Pt$_{2}$Cu$_{3}$Ga$_{2}$ [R3m] (+3% strain applied along the [0001] axis) was studied in r²SCAN-L, where its density of states within about 0.2 eV of the Fermi level equals 0.406 states/eV per atom.
Sc2Y2GaAs5 [R-3m] was studied in PET-OMAD-S (machine-learned potential), where its lowest optical phonon at the zone centre (negative if imaginary) equals 44.17 cm⁻¹.